Computed values

## (V_O + F) near the interface of amorphous SiO2 with overlying monoclinic HfO2(001), 6.2 Å into the amorphous SiO2 from interface 1
DFT-HSE06 results
remark: one site in one model; not checked against measurements
binding energy (positive if bound) relative to interstitial F 4.7 Å into the amorphous SiO2 (Fermi level at the CBM of monoclinic HfO2): -0.28 eV

## alpha-quartz SiO2 [P3221], Al on Si's site next to a vacancy of O, net spin 0 μB at charge +1 and 1 μB at charge 0, in a metastable form at charge 0
DFT-HSE06 results
remark: one charge is never the lowest (negative U); such energies were too low in their lab check
vertical defect-to-conduction-band transition energy, initial charge 0: 3.83 eV
vertical transition energy for radiative hole capture, initial charge state 0: 4.00 eV

## zinc blende gallium arsenide [F-43m, cubic], nearest-neighbor As_Ga–C_As pair, in its lowest form at each charge
DD-r2SCAN results
lowest principal elastic dipole moment at charge -1 and E_F = E_v (positive sign: defect expands the lattice): -8.2 eV
intermediate principal value of the force dipole tensor (elastic dipole, positive for dilation of the crystal) in the -1 charge state, E_F at the valence band top: -8.2 eV
largest elastic dipole eigenvalue at charge -1, Fermi energy at the valence-band maximum (positive if the lattice expands): -5.8 eV

## wurtzite zinc(II) oxide, Tc-for-Zn substitution, charge +3, spin 1, about C3v symmetry, nucleus: O with 4 Zn at 1.93 to 1.99 Å, 3.98 Å from the atom with the most spin, mean of 6 alike
DFT-HSE06 results
smallest-magnitude principal value of the ¹⁷O hyperfine tensor: -0.82 MHz
¹⁷O A-tensor eigenvalue of intermediate magnitude: -0.90 MHz
¹⁷O principal hyperfine coupling constant (largest in magnitude): -1.99 MHz
core-polarization contribution to the ¹⁷O isotropic hyperfine coupling constant: 0.21 MHz

## amorphous In-Ga oxide (In:Ga = 1:5), O atom (bonded to 2 In and 2 Ga; 3.15 Å from the defect) at an O vacancy (charge +2; the missing O was bonded to 3 Ga; nearest metals Ga at 1.7 Å, Ga at 2.1 Å, Ga at 2.2 Å, Ga at 2.5 Å and Ga at 3.3 Å)
HSE06 on r2SCAN geometries results
remark: such values missed their lab check; a learned potential made the glass
nuclear quadrupole coupling constant C_Q of ¹⁷O: 2.01 MHz

## B2 RuAl [Pm-3m], S on Ru's site
DFT-PBEsol results
remark: not checked against measurements
relaxation volume: 4.7 Å^3
dE_f/dε for biaxial strain in the (001) plane, tension positive: -67 meV/%
strain coefficient of the formation energy for uniaxial stress along [100], tension positive: -23 meV/%

## amorphous Si2N2O terminated with 1.7 NH2, 3.4 OH and 3.4 NH groups per nm², etch step (*NH)2(*O)Si(OH) + HCl(g) → (*NH)2SiCl(OH) + *OH (HCl breaking the Si-O back bond), at the Si that starts bonded to O at 1.62, O at 1.66, N at 1.70 and N at 1.73 Å, whose 1.66 Å bond breaks, 1.18 nm² cell
transition-state theory on HSE06-D3(BJ)//r2SCAN+rVV10 results
remark: r2SCAN+rVV10 missed its lab check on barriers; a higher saddle may lie on the way; a proton is already shared or passed in the adsorbed state; its edge-sharing tetrahedra may be unusually reactive; one patch of a glass that a learned potential made; one site of one small amorphous model; the saddle covers only a later part of the step; the surface is metastable, as it has a lower form
log10 of the rate constant in s⁻¹ for reaction from the adsorbed state at 25 °C: -18.5
log10 of the rate constant in s⁻¹ for reaction from the adsorbed state at 250 °C: -4.9
log10 of the rate constant in s⁻¹ for reaction from the adsorbed state at 600 °C: 2.3

## a bilayer of HfSSe (Se-Hf-S from the bottom) on HfSSe (S-Hf-Se from the bottom) midway between AbC AcB and AbC BaC stacking, sites lettered from the bottom, anions in capitals
optB86b-vdW results
remark: not checked against measurements; sensitive to the choice of valence shells
energy difference relative to the AbC AcB stacking configuration: 13.35 meV per unit cell
van der Waals gap (distance between facing atomic planes): 3.212 Å

## RhSi [P213], (100) surface, B20 structure, 18.7 Å slab, relaxed in the 1×1 cell, cut between atomic planes 1.43 Å apart, with Rh and Si outermost on both sides, for the Si atom 0.68 Å below the outermost atom
DFT-r2SCAN results
out-of-plane displacement Δz from the bulk site (positive outward): 0.08 Å
in-plane shift Δr_∥ from the bulk lattice site: 0.06 Å
partial charge from Bader analysis: 0.77 e
nearest Si–Rh separation: 2.43 Å

## bare tetragonal SrTiO3(001), SrO-ended, ordered monolayer of the thiol C10H5F17S (R-SH → RS* + H*, R = 1H,1H,2H,2H-perfluorodecyl, H* on a surface anion), 3.3 molecules per nm², 1 per cell
BEEF-vdW on rev-vdW-DF2 geometries results
remark: this kind of calculation missed its lab check; such changes were mostly too negative
ΔΦ (vacuum level shift, no band bending): 4.34 eV

## unpassivated Si(111) surface in the 2×2 adatom–rest-atom structure, C atom (bonded to 2 H, C and S) of intact adsorbed EtSH, coverage 0.65 per nm²
PBEsol ΔSCF on r2SCAN+rVV10 geometries results
remark: its lab check passed, but had no case like this; the real surface's full reconstruction is left out; at best metastable, as a reacted form is lower; less sure, as electrons probably drifted into a level that the hole pulls down
binding energy E_b of the carbon 1s level with respect to the vacuum level of the surface without adsorbates (calibrated to one measured line): 291.01 eV

## wurtzite ZnS with Ca on 4.17% of the cation sites, stress-free, one quasi-random Zn46Ca2S48 cell
r2SCAN+rVV10 results
mass per unit volume: 4.052 g/cm³
effective polar phonon frequency perpendicular to c: 278 cm-1
effective polar-mode frequency along the c-axis: 272 cm-1

## Si3H8 on Si-terminated CoSi2(111) with 3.4 acac nm⁻² preadsorbed, 1.49 nm² cell, acac: acetylacetonate
rev-vdW-DF2 results
remark: this method missed its lab check on clean surfaces; the layer has a lower arrangement that the search missed; the clean surface's cell may differ in width
ΔΔE_ads vs. clean surface (positive = weaker binding): 0.17 eV

## Sn(NMe2)4 adsorbed on a free monolayer of WS2, coverage 0.72 per nm², intact
ωB97M-V//r2SCAN+rVV10 results
remark: not checked against measurements
adsorption energy (negative if bound): -0.92 eV

## the reaction Ni(iPr-dad)2* → Ni(CH3CH(CH3)NCHCHNC(CH3)CH3)(iPr-dad)* + H* on Ni/Si-terminated NiSi(111) precovered with 2.6 H per nm², 1.54 nm² cell, iPr-dad: 1,4-diisopropyl-1,4-diazabutadiene
harmonic transition-state theory on rev-vdW-DF2 results
remark: this method missed its lab check on clean surfaces' barriers; may be too fast, as any rise to the separated fragments isn't counted
log10 of the forward rate coefficient in s⁻¹ at 200 °C: 9.3
log10 of the forward rate coefficient in s⁻¹ at 300 °C: 9.9
log10 of the forward rate coefficient in s⁻¹ at 400 °C: 10.3

## cobalt [Fm-3m, cubic], freestanding [110]-oriented nanowire, 0.99 nm in diameter,, 18 atoms per repeat
DFT-PBEsol results
remark: a lower magnetic state may have been missed
g(E_F), electronic density of states per atom at the Fermi level: 1.07 states/(eV atom)